DFT results

| Compound | Symmetry | System | Functional | Result |
|---|---|---|---|---|
| calcium lanthanum iron oxide Ca2LaFe3O9 | P-3m1, No. 164 | - | vdW-DF-C09 | net spin moment 0.64 μB/atom |
| intermetallic Ba4Ag2Ga | R-3m, No. 166 | V_Ba^× defect (5-fold site), 28-atom cell, μi = μi(pure element) | DFT-r2SCAN | ΔEf 1.44 eV |
| barium indium oxide Ba2In2O5 | P4/mmm, No. 123 | - | DFT-r2SCAN | cell length a 4.212 angstrom; c 8.351 angstrom |
| europium ruthenium hydride Eu2RuH6 | Fm-3m, No. 225 | (110) surface plane, 5.2 Å thick layer | DFT-PBEsol | slab thickness between the outermost nuclei 4.635 angstrom; shortest interatomic contact 1.698 angstrom |
| kotulskite (PdTe) | P63/mmc, No. 194 | Bi_Te defect, on 1 of 16 sublattice sites | DFT-r2SCAN | average DOS within approximately ±0.4 eV of the Fermi level 0.481 states/eV per atom |
| yttrium gallium nitride Y7Ga3N2 | P2/m, No. 10 | Al_Ga defect (16-fold site), on 1 of 6 sublattice sites | r2SCAN+D3(BJ)-ATM+SOC | average DOS within approximately ±0.4 eV of the Fermi level 0.398 states/eV per atom |
| intermetallic Ir3RhAl6 | P3m1, No. 156 | V_Ir^× defect (site 2 of 3), periodic cell with 30 atoms | DFT-r2SCAN | average outward breathing displacement of the defect's nearest neighbours 0.047 angstrom; largest atomic shift in the host crystal 0.212 angstrom |
| titanium selenide Ti2Se3 | P21/m, No. 11 | - | r2SCAN+D3(BJ) | average DOS within approximately ±0.2 eV of the Fermi level 0.443 states/eV per atom |